Relaxed structures from a DFT study of WOF3 adsorbed on Si-terminated tetragonal WSi2(112) precovered with 12.1 O per nm²

They can include metastable forms and reference structures, such as a clean host or a free molecule. Learned potentials proposed many of the starting structures, and made any amorphous part.

A slab (F3O16Si60W25), relaxed in rev-vdW-DF2 with the first 48 atoms held:
104
Lattice="12.8777 0 0 -3.2607 9.6582 0 0 0 25" pbc="T T F"
Si 3.079 3.092 6
Si 9.518 3.092 6
Si -0.154 6.311 6
Si 6.285 6.311 6
Si 3.051 9.531 6
Si 9.49 9.531 6
Si 5.51 2.3 6.67
Si 11.949 2.3 6.67
Si 2.276 5.519 6.67
Si 8.715 5.519 6.67
Si -0.957 8.739 6.67
Si 5.482 8.739 6.67
W 1.479 1.485 7.322
W 7.918 1.485 7.322
W 4.685 4.705 7.322
W 11.124 4.705 7.322
W 1.451 7.924 7.322
W 7.89 7.924 7.322
Si 3.887 0.671 7.973
Si 10.326 0.671 7.973
Si 0.654 3.89 7.973
Si 7.093 3.89 7.973
Si 3.86 7.109 7.973
Si 10.299 7.109 7.973
Si 3.085 3.098 8.643
Si 9.524 3.098 8.643
Si -0.148 6.317 8.643
Si 6.29 6.317 8.643
Si 3.057 9.537 8.643
Si 9.496 9.537 8.643
W 5.493 2.283 9.294
W 11.932 2.283 9.294
W 2.26 5.503 9.294
W 8.699 5.503 9.294
W -0.973 8.722 9.294
W 5.465 8.722 9.294
Si 1.462 1.468 9.946
Si 7.901 1.468 9.946
Si 4.668 4.688 9.946
Si 11.107 4.688 9.946
Si 1.435 7.907 9.946
Si 7.874 7.907 9.946
Si 3.893 0.676 10.616
Si 10.332 0.676 10.616
Si 0.66 3.896 10.616
Si 7.099 3.896 10.616
Si 3.866 7.115 10.616
Si 10.304 7.115 10.616
W 9.531 3.083 11.194
W -0.152 6.306 11.195
W 3.064 9.529 11.202
W 9.482 9.538 11.222
W 3.063 3.084 11.258
W 6.263 6.316 11.252
Si 5.554 2.263 12
Si 2.165 5.507 12.026
Si 8.68 5.538 12.013
Si -0.963 8.748 12.012
Si 11.858 2.257 12.072
Si 5.397 8.698 12.079
Si 11.23 4.727 12.539
Si 8.016 7.93 12.539
Si 1.526 8.002 12.533
Si 1.514 1.467 12.581
Si 8.067 1.51 12.552
Si 4.763 4.761 12.633
W 10.385 7.08 13.119
W 10.339 0.607 13.234
W 3.928 0.68 13.17
W 7.171 3.87 13.167
W 3.761 7.122 13.237
W 0.66 3.821 13.326
Si 3.214 3.099 13.695
O 9.06 3.88 14.486
O -0.639 7.028 14.48
O 5.783 0.71 14.673
Si 12.085 2.244 14.725
Si -2.814 8.906 14.691
O 12.283 0.541 14.814
Si 9.608 5.473 14.917
Si 6.867 5.639 14.856
O 3.034 6.227 14.906
Si -0.068 8.607 14.9
Si 6.586 2.201 14.958
Si 9.427 2.277 14.966
O 6.424 9.334 14.963
Si -0.476 5.437 15.102
Si 5.194 8.304 15.067
Si 2.747 8.711 15.109
Si 2.003 5.039 15.328
O 5.753 6.748 15.3
O -1.494 9.125 15.67
O 8.001 1.929 15.807
O 10.846 2.474 15.844
O 8.218 5.945 15.751
O 1.294 8.339 15.824
O 10.938 5.25 15.88
W 3.117 2.394 15.979
F 5.385 2.789 16.048
O 0.72 5.558 16.245
O 4.029 8.703 16.183
F 1.37 1.941 16.489
O 2.888 4.139 16.507
F 3.902 1.056 17.009

A slab (F3O16Si60W25), relaxed in rev-vdW-DF2 with the first 48 atoms held:
104
Lattice="12.8777 0 0 -3.2607 9.6582 0 0 0 25" pbc="T T F"
Si 3.079 3.092 6
Si 9.518 3.092 6
Si -0.154 6.311 6
Si 6.285 6.311 6
Si 3.051 9.531 6
Si 9.49 9.531 6
Si 5.51 2.3 6.67
Si 11.949 2.3 6.67
Si 2.276 5.519 6.67
Si 8.715 5.519 6.67
Si -0.957 8.739 6.67
Si 5.482 8.739 6.67
W 1.479 1.485 7.322
W 7.918 1.485 7.322
W 4.685 4.705 7.322
W 11.124 4.705 7.322
W 1.451 7.924 7.322
W 7.89 7.924 7.322
Si 3.887 0.671 7.973
Si 10.326 0.671 7.973
Si 0.654 3.89 7.973
Si 7.093 3.89 7.973
Si 3.86 7.109 7.973
Si 10.299 7.109 7.973
Si 3.085 3.098 8.643
Si 9.524 3.098 8.643
Si -0.148 6.317 8.643
Si 6.29 6.317 8.643
Si 3.057 9.537 8.643
Si 9.496 9.537 8.643
W 5.493 2.283 9.294
W 11.932 2.283 9.294
W 2.26 5.503 9.294
W 8.699 5.503 9.294
W -0.973 8.722 9.294
W 5.465 8.722 9.294
Si 1.462 1.468 9.946
Si 7.901 1.468 9.946
Si 4.668 4.688 9.946
Si 11.107 4.688 9.946
Si 1.435 7.907 9.946
Si 7.874 7.907 9.946
Si 3.893 0.676 10.616
Si 10.332 0.676 10.616
Si 0.66 3.896 10.616
Si 7.099 3.896 10.616
Si 3.866 7.115 10.616
Si 10.304 7.115 10.616
W 9.525 3.084 11.2
W -0.156 6.332 11.194
W 6.272 6.339 11.221
W 3.056 9.519 11.187
W 3.105 3.094 11.267
W 9.472 9.53 11.309
Si 8.774 5.463 11.916
Si 5.541 2.261 12.031
Si 11.856 2.299 12.027
Si 2.199 5.494 11.97
Si -0.947 8.722 12.04
Si 5.341 8.711 12.248
Si 4.882 4.621 12.434
Si 1.613 7.914 12.503
Si 8.067 1.542 12.553
Si 11.227 4.777 12.583
Si 7.719 8.001 12.601
Si 1.628 1.558 12.764
W 0.621 3.941 13.116
W 4.025 0.631 13.222
W 7.169 3.872 13.159
W 3.819 6.93 13.215
W 10.373 7.103 13.211
W 10.355 0.684 13.385
Si 9.627 9.466 13.919
O 8.273 7.167 14.003
O 6.035 0.585 14.419
Si -0.364 2.171 14.495
O 9.368 3.879 14.635
O 6.768 5.03 14.737
O 3.474 5.759 14.711
O -0.519 7.105 14.755
Si 0.466 8.445 14.803
Si 6.565 2.151 14.932
Si 3.203 8.676 14.942
Si 2.21 4.662 14.985
Si 3.856 2.25 15.11
Si 9.371 2.277 15.086
Si -0.142 5.404 15.082
Si 10.017 5.355 15.152
Si 7.522 6.337 15.266
Si 6.109 8.981 15.451
O 2.88 3.355 15.767
O 6.493 7.419 15.84
O 1.791 8.259 15.778
O 7.916 2.043 15.866
O 5.269 2.501 15.91
O 4.505 8.961 15.896
O -1.489 5.055 15.995
O 1.188 5.413 16.072
O 8.831 5.941 16.157
W 11.938 1.079 16.53
F 10.284 2.431 16.577
F 9.45 9.024 16.739
F 6.798 9.641 16.901
O -0.031 2.052 17.579

A slab (O15Si60W24), relaxed in rev-vdW-DF2 with the first 48 atoms held:
99
Lattice="12.8777 0 0 -3.2607 9.6582 0 0 0 25" pbc="T T F"
Si 3.079 3.092 6
Si 9.518 3.092 6
Si -0.154 6.311 6
Si 6.285 6.311 6
Si 3.051 9.531 6
Si 9.49 9.531 6
Si 5.51 2.3 6.67
Si 11.949 2.3 6.67
Si 2.276 5.519 6.67
Si 8.715 5.519 6.67
Si -0.957 8.739 6.67
Si 5.482 8.739 6.67
W 1.479 1.485 7.322
W 7.918 1.485 7.322
W 4.685 4.705 7.322
W 11.124 4.705 7.322
W 1.451 7.924 7.322
W 7.89 7.924 7.322
Si 3.887 0.671 7.973
Si 10.326 0.671 7.973
Si 0.654 3.89 7.973
Si 7.093 3.89 7.973
Si 3.86 7.109 7.973
Si 10.299 7.109 7.973
Si 3.085 3.098 8.643
Si 9.524 3.098 8.643
Si -0.148 6.317 8.643
Si 6.29 6.317 8.643
Si 3.057 9.537 8.643
Si 9.496 9.537 8.643
W 5.493 2.283 9.294
W 11.932 2.283 9.294
W 2.26 5.503 9.294
W 8.699 5.503 9.294
W -0.973 8.722 9.294
W 5.465 8.722 9.294
Si 1.462 1.468 9.946
Si 7.901 1.468 9.946
Si 4.668 4.688 9.946
Si 11.107 4.688 9.946
Si 1.435 7.907 9.946
Si 7.874 7.907 9.946
Si 3.893 0.676 10.616
Si 10.332 0.676 10.616
Si 0.66 3.896 10.616
Si 7.099 3.896 10.616
Si 3.866 7.115 10.616
Si 10.304 7.115 10.616
W 9.518 3.081 11.199
W -0.152 6.3 11.191
W 3.066 9.532 11.211
W 9.487 9.532 11.229
W 3.075 3.095 11.27
W 6.264 6.307 11.26
Si 11.847 2.249 12.04
Si 5.527 2.31 11.981
Si 2.185 5.486 11.996
Si 8.679 5.535 12.016
Si -0.946 8.734 12.013
Si 5.401 8.672 12.082
Si 8.09 1.477 12.528
Si 11.212 4.733 12.529
Si 8.028 7.908 12.541
Si 1.542 7.978 12.546
Si 1.563 1.488 12.587
Si 4.714 4.694 12.674
W 3.979 0.667 13.129
W 10.394 7.077 13.137
W 10.36 0.584 13.226
W 0.627 3.835 13.23
W 7.181 3.878 13.202
W 3.762 7.109 13.235
Si 3.147 2.926 13.898
O 9.118 3.86 14.497
O -0.6 7.047 14.531
Si -0.737 2.242 14.661
Si -2.775 8.917 14.701
O 12.319 0.545 14.807
O 5.801 0.723 14.767
Si 6.836 2.037 14.779
Si 1.992 5.055 14.898
Si 9.675 5.453 14.948
Si -0.047 8.653 14.921
O 6.442 9.279 14.918
Si 9.555 2.268 14.96
Si 6.932 5.624 14.965
O 3.189 6.142 14.981
Si -0.428 5.426 15.072
Si 5.238 8.21 15.081
Si 2.767 8.683 15.143
O 5.89 6.739 15.514
O -1.469 9.199 15.681
O 8.142 1.833 15.783
O 10.956 2.499 15.836
O 8.312 5.875 15.833
O 11.021 5.229 15.899
O 1.298 8.393 15.883
O 0.897 5.404 16.11
O 4.067 8.665 16.186
